Computed values

Calculations on an unsupported 4-cation-layer Hf0.5Zr0.5O2 (110) slab cleaved from the centrosymmetric orthorhombic Pbcn phase (indexed using lattice parameters 5.0, 5.7 and 5.2 Å, alternating planes of hafnium and zirconium, uptake of 2 H2O per 39 Å² cell on each face) with PBEsol on r2SCAN+rVV10 geometries (remark: not checked against measurements) yield an energy relative to the bulk monoclinic (P21/c) phase and free H2O at 0 K of 129.5 meV per cation and an energy of the crystal that it was cut from relative to the bulk monoclinic (P21/c) phase of 146.6 meV per cation.